First-principles data

Task: estimate the r²SCAN+rVV10 result for polar orthorhombic (Pca21) HfO2 with Al on 6.25% of the cation sites and compensating vacancies on 1.56% of the O sites (clamped to the polar phase's (001) plane at -2% biaxial strain, in its own lowest orientation, one quasi-random Hf30Al2O63 cell) (remark: not checked against measurements).
Answer: total energy relative to the ferroelectric orthorhombic (Pca2_1) film -18.4 meV per formula unit